Calculations on the reaction MoO2Cl2 → MoO2Cl* + Cl* at a full inhibitor layer of butylphosphonic acid (bound by BuPO3H2 → PC4H10O3* + ½ H2; 5.4 per nm²) on pristine W(110) (A = 1.48 nm², P = 10 Pa) with transition-state theory on optB88-vdW//r²SCAN+rVV10 (remark: not checked against measurements; a product has no bond to the surface, and might desorb; an inhibitor lifts off the surface, over an unknown barrier; from a constrained structure, not a true saddle; includes a rearrangement of the surface; the adsorbed precursor is ionized, so this holds only at about one per cell; the inhibitors move aside, over an unknown barrier; the product can fall back, so it assumes a further step that takes 1 s; the top may be a constrained point on the way into the layer; with estimated vibrations) yield a log10(r$_{net}$ / s⁻¹) per site at 250 °C, competing reactions neglected of -8.3, a log10(r$_{net}$ / s⁻¹) per site at 400 °C, competing reactions neglected of -9.6 and a log10(r$_{net}$ / s⁻¹) per site at 550 °C, competing reactions neglected of -10.4. Calculations on the reaction O-[C4H12NSi]* + MoO2Cl2 → O-MoOCl2(O[C4H12NSi])* at a full inhibitor layer of bis(dimethylamino)dimethylsilane (bound by SiMe2(NMe2)2 + H* → SiC4H12N* + C2H7N; 1.8 per nm²), less one molecule per cell, on a-Al$_2$O$_3$ with a surface OH coverage of 7.2 per nm² (A = 1.11 nm², P = 10 Pa) with transition-state theory on optB88-vdW//r²SCAN+rVV10 (remark: not checked against measurements; an unconfirmed saddle; one patch of a glass that a learned potential made; other bonds change too; the product can fall back, so it assumes a further step that takes 1 s; the slab has a lower form; with estimated vibrations) yield a log10(r$_{net}$ / s⁻¹) per site at 250 °C, competing reactions neglected of -3.4, a log10(r$_{net}$ / s⁻¹) per site at 400 °C, competing reactions neglected of -5.6 and a log10(r$_{net}$ / s⁻¹) per site at 550 °C, competing reactions neglected of -7.1. With transition-state theory on r²SCAN+rVV10, we obtain for the reaction [C6H5N]H* + MoCl5 → [C6H5N]MoCl4* + HCl at a full inhibitor layer of aniline (bound by aniline → C6H6N* + H*; 1.4 per nm²) on a-SiO$_2$ in the dried state (surface concentration of free OH: 1.4/nm²) with Si sites that are strained and exposed (A = 1.45 nm², P = 10 Pa) (remark: not checked against measurements; one patch of a glass that a learned potential made; the slab has a lower form; with estimated vibrations) a log10(r$_{net}$ / s⁻¹) per site at 250 °C, competing reactions neglected of -6.1, a log10(r$_{net}$ / s⁻¹) per site at 400 °C, competing reactions neglected of -4.9 and a log10(r$_{net}$ / s⁻¹) per site at 550 °C, competing reactions neglected of -4.0. With transition-state theory on r²SCAN+rVV10, we obtain for the reaction Ru(PhEt)(Et-chd) → Ru(PhEt)* + Et-chd* (Ru(PhEt)(Et-chd) = (1-ethyl-1,4-cyclohexadiene)(ethylbenzene)ruthenium) at a full inhibitor layer of 3-hexyne (bound by hexyne → C6H9* + ½ H2; 3.2 per nm²) on pristine Ru(0001) (A = 1.57 nm², P = 10 Pa) (remark: not checked against measurements; a structure isn't fully relaxed; from a constrained structure, not a true saddle; its electronic state is in doubt; the final products' energy is unknown; the inhibitors move aside, over an unknown barrier; with estimated vibrations) a log10(r$_{net}$ / s⁻¹) per site at 150 °C, competing reactions neglected of -86.0, a log10(r$_{net}$ / s⁻¹) per site at 250 °C, competing reactions neglected of -69.6 and a log10(r$_{net}$ / s⁻¹) per site at 350 °C, competing reactions neglected of -58.5. With transition-state theory on r²SCAN+rVV10, we obtain for the reaction [C4H9S]* + MoO2Cl2 → Cl* + [C4H9S]MoO2Cl at a full inhibitor layer of butanethiol (bound by BuSH + OH* → C4H9S* + H2O; 3.0 per nm²), less one molecule per cell, on hydroxylated monoclinic ZrO$_2$($\bar{1}$11) facet bearing 4.5 bridging OH groups per square nanometer (A = 1.33 nm², P = 10 Pa) (remark: not checked against measurements; no saddle was found; the adsorbed product is only the whole precursor, with a bridging ligand; the products lie above the transition state; with estimated vibrations) a log10(r$_{net}$ / s⁻¹) per site at 250 °C, competing reactions neglected of -2.8, a log10(r$_{net}$ / s⁻¹) per site at 400 °C, competing reactions neglected of 2.4 and a log10(r$_{net}$ / s⁻¹) per site at 550 °C, competing reactions neglected of 4.1. Calculations on the reaction [C2F3O2]* + Hf(NMe2)4 → NMe2* + [C2F3O2]Hf(NMe2)3* (Hf(NMe2)4 = tetrakis(dimethylamido)hafnium) at a full inhibitor layer of CF3COOH (bound by CF3COOH + OH* → C2O2F3* + H2O; 4.2 per nm²), less one molecule per cell, on a-HfO$_2$ with a surface OH coverage of 6.7 per nm² (A = 1.19 nm², P = 10 Pa) with transition-state theory on r²SCAN+rVV10 (remark: not checked against measurements; from a constrained structure, not a true saddle; in the adsorbed product the ligand only bridges to the surface; one patch of a glass that a learned potential made; the constraint may raise the top; the product can fall back, so it assumes a further step that takes 1 s; with estimated vibrations) yield a log10(r$_{net}$ / s⁻¹) per site at 150 °C, competing reactions neglected of -14.9, a log10(r$_{net}$ / s⁻¹) per site at 250 °C, competing reactions neglected of -16.0 and a log10(r$_{net}$ / s⁻¹) per site at 350 °C, competing reactions neglected of -16.8. With transition-state theory on HSE06-D3(BJ)//r²SCAN+rVV10, we obtain for the reaction [C6H4N3]* + MoCl5 → Cl* + [C6H4N3]MoCl4 at a full inhibitor layer of benzotriazole (bound by benzotriazole + NH2* → C6H4N3* + NH3; 3.4 per nm²) on a-Si$_3$N$_4$ surface bearing 4.3 NH$_2$ groups and 4.3 NH groups per nm² (A = 1.16 nm², P = 10 Pa) (remark: not checked against measurements; from a constrained structure, not a true saddle; its edge-sharing tetrahedra may be unusually reactive; one patch of a glass that a learned potential made; the slab has a lower form; with estimated vibrations) a log10(r$_{net}$ / s⁻¹) per site at 250 °C, competing reactions neglected of -7.4, a log10(r$_{net}$ / s⁻¹) per site at 400 °C, competing reactions neglected of -6.2 and a log10(r$_{net}$ / s⁻¹) per site at 550 °C, competing reactions neglected of -5.4. With transition-state theory on r²SCAN+rVV10, we obtain for the reaction C2H5O* + H2 → EtOH + H* at a full inhibitor layer of ethanol (bound by EtOH → C2H5O* + ½ H2; 6.7 per nm²) on clean TiN(100) surface (A = 1.78 nm², P = 10 Pa) (remark: this method missed its lab check on layers' densities and losses; with estimated vibrations) a log10(r$_{net}$ / s⁻¹) per site at 150 °C, competing reactions neglected of -17.6, a log10(r$_{net}$ / s⁻¹) per site at 250 °C, competing reactions neglected of -12.8, a log10(r$_{net}$ / s⁻¹) per site at 350 °C, competing reactions neglected of -9.6 and a log10(r$_{net}$ / s⁻¹) per site at 450 °C, competing reactions neglected of -7.3. Calculations on the reaction Ru(acac)2(CO)2 → Ru(acac)2(CO)* + CO (Ru(acac)2(CO)2 = bis(acetylacetonato)dicarbonylruthenium) on Cu$_2$O(100) surface bearing 5.6 bridging OH groups per nm², representing the native oxide of copper (A = 1.43 nm², P = 10 Pa) with transition-state theory on r²SCAN+rVV10 (remark: this method missed its lab check on sticking probabilities; with estimated vibrations) yield a log10(r$_{net}$ / s⁻¹) per site at 150 °C, competing reactions neglected of -9.4, a log10(r$_{net}$ / s⁻¹) per site at 250 °C, competing reactions neglected of -8.3, a log10(r$_{net}$ / s⁻¹) per site at 350 °C, competing reactions neglected of -7.5 and a log10(r$_{net}$ / s⁻¹) per site at 450 °C, competing reactions neglected of -7.0. Calculations on the reaction C2H5S* + H2 → EtSH + H* at a full inhibitor layer of ethanethiol (bound by EtSH → C2H5S* + ½ H2; 6.1 per nm²) on pristine Cu(111) (A = 1.48 nm², P = 10 Pa) with transition-state theory on optB88-vdW//r²SCAN+rVV10 (remark: r2SCAN+rVV10 missed its lab check on layers' densities and losses; a higher saddle may lie on the way) yield a log10(r$_{net}$ / s⁻¹) per site at 150 °C, competing reactions neglected of -9.1, a log10(r$_{net}$ / s⁻¹) per site at 250 °C, competing reactions neglected of -6.8, a log10(r$_{net}$ / s⁻¹) per site at 350 °C, competing reactions neglected of -5.2 and a log10(r$_{net}$ / s⁻¹) per site at 450 °C, competing reactions neglected of -4.1. With transition-state theory on HSE06-D3(BJ)//r²SCAN+rVV10, we obtain for the reaction O-H* + Mo(PhEt)2 → O-Mo(PhEt)(PhEt·H)* (Mo(PhEt)2 = bis(ethylbenzene)molybdenum) on a-TiO$_2$ with a surface OH coverage of 4.1 per nm² (A = 1.46 nm², P = 10 Pa) (remark: r2SCAN+rVV10 missed its lab check on sticking probabilities; a lower path may exist; a spin crossing wasn't calculated; a structure isn't fully relaxed; an electron probably moves on adsorption; its electronic state is in doubt; one patch of a glass that a learned potential made; the adsorbed molecule is an ion; the path was followed in a higher electronic state; the product can fall back, so it assumes a further step that takes 1 s) a log10(r$_{net}$ / s⁻¹) per site at 150 °C, competing reactions neglected of -9.8, a log10(r$_{net}$ / s⁻¹) per site at 250 °C, competing reactions neglected of -6.9, a log10(r$_{net}$ / s⁻¹) per site at 350 °C, competing reactions neglected of -6.0 and a log10(r$_{net}$ / s⁻¹) per site at 450 °C, competing reactions neglected of -6.5. With transition-state theory on r²SCAN+rVV10, we obtain for the reaction Mo(NtBu)2(NMe2)2 → Mo(NtBu)2(NMe2)* + NMe2* (Mo(NtBu)2(NMe2)2 = bis(tert-butylimido)bis(dimethylamido)molybdenum) at a full inhibitor layer of acetic acid (bound by AcOH → C2H3O* + O* + ½ H2; 3.9 per nm²) on pristine Mo(110) (A = 1.54 nm², P = 10 Pa) (remark: not checked against measurements; from a constrained structure, not a true saddle; the product can fall back, so it assumes a further step that takes 1 s; with estimated vibrations) a log10(r$_{net}$ / s⁻¹) per site at 150 °C, competing reactions neglected of -26.6, a log10(r$_{net}$ / s⁻¹) per site at 250 °C, competing reactions neglected of -25.2 and a log10(r$_{net}$ / s⁻¹) per site at 350 °C, competing reactions neglected of -24.3. Calculations on the reaction O-H* + HfCpCl3 → O-Hf(C5H5)Cl2* + HCl (HfCpCl3 = trichloro(cyclopentadienyl)hafnium) on amorphous WO$_3$ with 4.1 OH/nm² (model of the native oxide on W) (A = 1.46 nm², P = 10 Pa) with transition-state theory on ωB97M-V//r²SCAN+rVV10 (remark: r2SCAN+rVV10 missed its lab check on sticking probabilities; a lower path may exist; one patch of a glass that a learned potential made) yield a log10(r$_{net}$ / s⁻¹) per site at 150 °C, competing reactions neglected of 3.4, a log10(r$_{net}$ / s⁻¹) per site at 250 °C, competing reactions neglected of 2.7, a log10(r$_{net}$ / s⁻¹) per site at 350 °C, competing reactions neglected of 1.8 and a log10(r$_{net}$ / s⁻¹) per site at 450 °C, competing reactions neglected of 1.2. Calculations on the reaction SiCl4 → SiCl3* + Cl* on NH$_2$/OH/NH-terminated amorphous Si$_2$N$_2$O (1.7, 3.4 and 3.4 groups/nm², respectively) (A = 1.18 nm², P = 10 Pa) with transition-state theory on ωB97M-V//r²SCAN+rVV10 (remark: r2SCAN+rVV10 missed its lab check on sticking probabilities; its edge-sharing tetrahedra may be unusually reactive; one patch of a glass that a learned potential made; the product can fall back, so it assumes a further step that takes 1 s; the slab has a lower form; with estimated vibrations) yield a log10(r$_{net}$ / s⁻¹) per site at 150 °C, competing reactions neglected of -3.9, a log10(r$_{net}$ / s⁻¹) per site at 250 °C, competing reactions neglected of -3.3, a log10(r$_{net}$ / s⁻¹) per site at 350 °C, competing reactions neglected of -3.2 and a log10(r$_{net}$ / s⁻¹) per site at 450 °C, competing reactions neglected of -4.4. With transition-state theory on HSE06-D3(BJ)//r²SCAN+rVV10, we obtain for the reaction C3H9OSi* + H2O → C3H10OSi + OH* at a full inhibitor layer of (dimethylamino)trimethylsilane (bound by SiMe3(NMe2) + H* → SiC3H9* + C2H7N; 2.7 per nm²) on model native oxide of Mo: a-MoO$_3$, 4.1 OH nm⁻² (A = 1.46 nm², P = 10 Pa) (remark: r2SCAN+rVV10 missed its lab check on layers' densities and losses; a higher saddle may lie on the way; one patch of a glass that a learned potential made; the loss may only thin the layer) a log10(r$_{net}$ / s⁻¹) per site at 150 °C, competing reactions neglected of 0.5, a log10(r$_{net}$ / s⁻¹) per site at 250 °C, competing reactions neglected of 0.5, a log10(r$_{net}$ / s⁻¹) per site at 350 °C, competing reactions neglected of 0.6 and a log10(r$_{net}$ / s⁻¹) per site at 450 °C, competing reactions neglected of 0.6.